First-principles data

HfZr3O8 in Amm2, neutral O vacancy (site 4 of 6), 24-atom cell, from the pure elements by PBEsol => E_f 6.04 eV
defect chalcopyrite cadmium gallium selenide, neutral selenium vacancy, 35-atom supercell at +3% equibiaxial strain parallel to (001), pure elements as reservoirs by r²SCAN (remark: doubtful: it includes the strain energy of another functional's geometry) => E_f 2.60 eV
matlockite-type BaFCl in P4/nmm, neutral barium vacancy, relative to the pure elements, supercell of 24 atoms by r²SCAN (remark: doubtful: it includes the strain energy of another functional's geometry) => E_f 12.60 eV
magnesium cadmium zinc oxide (MgCd2ZnO4) in Pm, neutral antisite zinc on the cadmium sublattice (site 1 of 2), relative to the pure elements, supercell of 32 atoms by PBE => E_f -0.78 eV
L10 VIr in P4/mmm, neutral iridium vacancy, biaxially strained by +0.75% in the (001) plane, supercell of 32 atoms, iridium-rich by LDA (remark: doubtful: it includes the strain energy of another functional's geometry) => E_f 3.84 eV
Ge2SiN4 in P21/m, neutral antisite silicon on the germanium sublattice (site 1 of 2), relative to the pure elements, supercell of 28 atoms by PBE => E_f -2.39 eV
lanthanum magnesium silicide (LaMg4Si3) in P4/mmm, neutral hydrogen interstitial, relative to the pure elements, supercell of 32 atoms by MACE-MPA-0 (machine-learned potential) => E_f 0.12 eV
CdHgTe2 in P3m1, neutral Cd vacancy, 36-atom cell, from the pure elements by r²SCAN => E_f 2.51 eV
Hf2SnSiO8 in I-4m2, neutral Sn-on-Hf antisite (4-fold site), 48-atom cell, from the pure elements by PET-OMat-S (machine-learned potential) => E_f 6.16 eV
CsCaH3 in R-3m, neutral H vacancy, under -1% of biaxial strain in the (111) plane (on the ordered crystal's own axes), 45-atom cell, from the pure elements by MACE-MPA-0 (machine-learned potential) => E_f 0.59 eV
hafnium zirconium selenide (HfZr2Se6) in P-3m1, neutral zirconium vacancy, relative to the pure elements, supercell of 36 atoms by SevenNet-0+D3(BJ) (machine-learned potential) => E_f 6.31 eV
copper indium aluminum oxide (CuInAlO4) in R3m, neutral oxygen vacancy (next to 1 Cu and 3 In), relative to the pure elements, supercell of 28 atoms by BLYP (remark: doubtful: it includes the strain energy of another functional's geometry) => E_f 2.80 eV
Sn3GeO8 in Immm, neutral oxygen vacancy (site 1 of 3), relative to the pure elements, supercell of 24 atoms by PBE => E_f 3.73 eV
tantalum niobium nitride (Ta2Nb3N5) in P-6m2, neutral niobium vacancy (site 1 of 2), relative to the pure elements, supercell of 40 atoms by PBE (remark: doubtful: it includes the strain energy of another functional's geometry) => E_f 3.41 eV
PbCdSeTe in R3m, neutral lithium interstitial, relative to the pure elements, supercell of 28 atoms by r²SCAN (remark: doubtful) => E_f -0.67 eV
CsNbWO6 in Imma, neutral Cs vacancy, 36-atom cell, from the pure elements by vdW-DF-cx (remark: doubtful: it includes the strain energy of another functional's geometry) => E_f 6.42 eV
W3MoSe8 in P-6m2, neutral Se vacancy (site 3 of 4), 36-atom cell, from the pure elements by vdW-DF-cx (remark: doubtful: it includes the strain energy of another functional's geometry) => E_f 3.41 eV
antiperovskite Ca3SnO in Pm-3m, neutral oxygen vacancy, relative to the pure elements, supercell of 35 atoms by PBEsol => E_f 6.77 eV
magnesium cadmium tin oxide (MgCdSn2O6) in R3, neutral antisite magnesium on the tin sublattice (site 1 of 2), relative to the pure elements, supercell of 40 atoms by MACE-MPA-0 (machine-learned potential) => E_f 0.86 eV
CsCaI2Br in Pmmm, neutral antisite iodine on the bromine sublattice, relative to the pure elements, supercell of 30 atoms by PET-OMAD-S (machine-learned potential) => E_f 0.73 eV
rutile iridium oxide, neutral oxygen interstitial, O-rich case, periodic cell with 24 atoms by PBE => E_f 3.49 eV
AgCd intermetallic in Pm-3m, neutral silver vacancy, Ag-rich case, periodic cell with 32 atoms by r²SCAN => E_f 0.35 eV
LaYTa2O8 in C2, neutral O vacancy (site 4 of 4), 24-atom cell, from the pure elements by LAK (remark: doubtful: it includes the strain energy of another functional's geometry) => E_f 6.62 eV
Li2SrHfGe2 in P-62m, neutral Sr vacancy, 36-atom cell, from the pure elements by PBEsol (remark: doubtful: it includes the strain energy of another functional's geometry) => E_f 2.59 eV